{"compound": "hexagonal YB2(11-20)/tetragonal AgInS2(110) stack", "method": "r2SCAN+rVV10", "shortest distance across [Å]": 1.89, "interface dipole [eV]": -1.87}
{"compound": "tetragonal MnPd(110) on top of tetragonal HgCdTe2(100) [zincblende (110)]", "method": "r2SCAN+rVV10 with HSE06 band edges", "remark": "this method failed a lab check: a barrier's change between two metals on one substrate", "electron barrier [eV]": -0.37, "hole barrier [eV]": 0.81}
{"compound": "R-3m TlSbTe2(10-14) on F-43m GaSb(110)", "method": "r2SCAN+rVV10 with HSE06 band edges", "valence offset (film less substrate) [eV]": -0.05}
{"compound": "cubic GaSb(110)/β-Mg2V2O7(001) stack", "method": "r2SCAN+rVV10", "work of separation [J/m²]": 0.20, "shortest distance across [Å]": 1.98, "interface dipole [eV]": 0.01}
{"compound": "diamond(001) contacted by V2H", "method": "r2SCAN meta-GGA", "interface energy [J/m²]": 3.06}
{"compound": "P21/m Zn3Mo2O9(001) on R-3m RbTbSe2(10-14)", "method": "r2SCAN+rVV10", "work of separation [J/m²]": 0.63, "shortest distance across [Å]": 2.26, "interface dipole [eV]": 0.42}
{"compound": "largely disordered SrZr/a-Al2O3 gate stack, with 2 O/nm² at the interface", "method": "r2SCAN meta-GGA", "remark": "a learned potential made the glass; this method failed its lab check", "effective work function [eV]": 3.295}
{"compound": "orthorhombic SrZrO3(010) deposited on tetragonal BaZrN2(001)", "method": "r2SCAN+rVV10 with HSE06 band edges", "valence offset (film less substrate) [eV]": -1.90, "conduction offset (film less substrate) [eV]": 1.42}
{"compound": "interface of YScO3 with KTaxNb1−xO3 (x = 0.75), strained to SrTiO3 (001)", "method": "a dielectric-dependent hybrid with spin–orbit coupling", "remark": "this method failed a lab check: barrier for electrons", "electron barrier from the first layer into the second [eV]": -3.299}
{"compound": "rhombohedral PdCoO2(01-12) on top of monoclinic V2Se9(110)", "method": "r2SCAN+rVV10 with HSE06 band edges", "remark": "this method failed a lab check: a barrier's change between two metals on one substrate", "electron barrier [eV]": 0.85, "hole barrier [eV]": 0.69}
{"compound": "crystalline Al3Tc/a-Al2O3 gate stack, with 7 O/nm² at the interface", "method": "r2SCAN with HSE06 band edges", "remark": "a learned potential made the glass; doubtful", "hole barrier [eV]": 4.685}
{"compound": "fcc Cu(110) on top of orthorhombic SrGd2O4(001)", "method": "r2SCAN+rVV10 with HSE06 band edges", "remark": "this method failed a lab check: a barrier's change between two metals on one substrate; 4f levels left out", "electron barrier [eV]": 1.71, "hole barrier [eV]": 3.37}
{"compound": "GaHf/a-HfO2 gate stack", "method": "r2SCAN meta-GGA", "remark": "a learned potential made the glass", "work function of the parted electrode [eV]": 3.711, "unrelaxed work of separation [J/m²]": 2.463}
{"compound": "tetragonal WSi2(001)/cubic ZnAl2O4(110) stack", "method": "r2SCAN+rVV10", "remark": "this method failed a lab check: work of separation", "work of separation [J/m²]": 1.80}
{"compound": "zinc-blende BeTe(110)/tetragonal CuAlSe2(110) stack, fit 3", "method": "r2SCAN+rVV10", "work of separation [J/m²]": 0.17, "shortest distance across [Å]": 3.56, "interface dipole [eV]": -0.04}
{"compound": "P63/mmc Tm(0001) on Immm Rb2PtS2(011)", "method": "r2SCAN+rVV10", "shortest distance across [Å]": 2.74, "interface dipole [eV]": 2.19}